Simulation summary

At the DFT-r2SCAN level, Y3Cu4Si4 (100) (Immm) (top layer Y3Cu4Si4, then Y3Cu4Si4) shows an isotropic surface stress f (tensile positive) of 1.6 N/m.

According to DFT-r2SCAN, BaZnPF (101) (P4/nmm) (top layer P, then ZnF) has an isotropic surface stress f (tensile positive) of 0.7 N/m.

At the r²SCAN+rVV10 level, C8HN4O2Rb (100) (P21/c) (top layer a half layer of OH, then a half layer of RbCN2, a half layer of CN, a half layer of C, a half layer of CO, a half layer of CN, a half layer of C, a half layer of C, a half layer of CN, a half layer of CO, a half layer of C, a half layer of CN, a half layer of RbCN2, a half layer of OH and OH) shows an isotropic surface stress f (tensile positive) of 0.1 N/m.

At the DFT-r2SCAN level, La4N2Se2S (001) (C2/m) (top layer Se, then La) shows an isotropic surface stress f (tensile positive) of -1.5 N/m.

According to DFT-r2SCAN, the (1-10) surface of RbSbBrF3 (P-1) (ending in F over Sb) has an isotropic surface stress f (tensile positive) of 0.2 N/m.

At the DFT-r2SCAN level, the (114) surface of Mn3Co4Al (I4/mmm) (ending in Mn3Co4Al over Mn3Co4Al) shows an isotropic surface stress f (tensile positive) of -1.0 N/m.

At the r²SCAN+rVV10 level, the (10-11) surface of PbSnTe2 (R-3m) (ending in half a plane of Pb over Te) shows an isotropic surface stress f (tensile positive) of 0.0 N/m.

At the DFT-r2SCAN level, ScRhGa2 (010) (Cmcm) (top layer Sc, then 2 Ga) shows an isotropic surface stress f (tensile positive) of 0.4 N/m.

At the DFT-r2SCAN level, GdBe13 (100) (Fm-3c) (top layer a half layer of Gd, then 2 Be) shows an isotropic surface stress f (tensile positive) of 1.5 N/m.

At the DFT-r2SCAN level, Sr3GeN3 (0001) (R-3) (top layer 3 Sr, then Ge) shows an isotropic surface stress f (tensile positive) of -0.3 N/m.

According to DFT-r2SCAN, TiNb5C4 (001) (C2/m) (top layer a half layer of Nb, then Nb and C) has an isotropic surface stress f (tensile positive) of 1.1 N/m.

According to r²SCAN+rVV10, CuTe2I (100) (P21/c) (top layer I, then Cu) has an isotropic surface stress f (tensile positive) of 0.5 N/m.

According to r²SCAN+rVV10, BiIn2S4 (101) (Imma) (top layer a half layer of In, then In and 4 S) has an isotropic surface stress f (tensile positive) of 1.5 N/m.

According to DFT-r2SCAN, TmPdGa2 (001) (Cmcm) (top layer Ga, then TmPd) has an isotropic surface stress f (tensile positive) of 1.3 N/m.

According to DFT-r2SCAN, SrPdP (0001) (P63/mmc) (top layer a half layer of Sr, then PdP) has an isotropic surface stress f (tensile positive) of 0.0 N/m.

According to DFT-r2SCAN, the (131) surface of Ni5Ge3 (C2/c) (ending in Ni10Ge6 over Ge) has an isotropic surface stress f (tensile positive) of 2.8 N/m.

According to r²SCAN+rVV10, copper indium telluride (110) (I-42d) (top layer Te, then CuIn) has an isotropic surface stress f (tensile positive) of 0.3 N/m.

According to DFT-r2SCAN, V6C5 (0001) (P3112) (top layer a half layer of C, then 3 V) has an isotropic surface stress f (tensile positive) of 1.4 N/m.

At the DFT-r2SCAN level, the (001) surface of TaMoN (P4/nmm) (ending in N over Ta) shows an isotropic surface stress f (tensile positive) of 4.5 N/m.

According to r²SCAN+rVV10, SrAu2SiSe4 (001) (I222) (top layer 2 Se, then SrAu2Si) has an isotropic surface stress f (tensile positive) of 0.6 N/m.

At the DFT-r2SCAN level, BaSrPd2P2 (0001) (P-3m1) (top layer a half layer of Ba, then PdP) shows an isotropic surface stress f (tensile positive) of 0.7 N/m.

At the r²SCAN+rVV10 level, bismuth disulfide (31-2) (C2/m) (top layer S, then S and S) shows an isotropic surface stress f (tensile positive) of -0.1 N/m.

According to DFT-r2SCAN, MgZn4O5 (11-20) (P3m1) (top layer MgZn4O5, then MgZn4O5) has an isotropic surface stress f (tensile positive) of -0.6 N/m.

According to DFT-r2SCAN, Ga2GeS (110) (I-42d) (top layer Ga2GeS, then Ga2GeS) has an isotropic surface stress f (tensile positive) of 0.6 N/m.

According to DFT-r2SCAN, Ba2CaReO6 (211) (P-1) (top layer O, then O and Ba2CaReO2) has an isotropic surface stress f (tensile positive) of 0.2 N/m.

According to DFT-r2SCAN, rock salt yttrium phosphide (100) (Fm-3m) (top layer YP, then YP) has an isotropic surface stress f (tensile positive) of 1.5 N/m.

At the DFT-r2SCAN level, Ca2PdCu (001) (P21/m) (top layer Ca, then Cu) shows an isotropic surface stress f (tensile positive) of 0.9 N/m.

According to DFT-r2SCAN, MoSb2O6 (1-10) (P-1) (top layer O, then MoSb2, O and 2 O) has an isotropic surface stress f (tensile positive) of -0.4 N/m.

At the DFT-r2SCAN level, six-layer hexagonal barium ruthenate (0001) (top layer a half layer of Ru, then 3 O) shows an isotropic surface stress f (tensile positive) of -1.3 N/m.

At the DFT-r2SCAN level, TaCo4Ga3 (001) (I4/mmm) (top layer a half layer of Ga, then 2 Co) shows an isotropic surface stress f (tensile positive) of 1.0 N/m.

According to DFT-r2SCAN, Sr2Ge3O8 (110) (C2/m) (top layer O, then O and SrGe) has an isotropic surface stress f (tensile positive) of 2.7 N/m.

According to r²SCAN+rVV10, La3CBi (101) (Pnma) (top layer La, then Bi) has an isotropic surface stress f (tensile positive) of 1.1 N/m.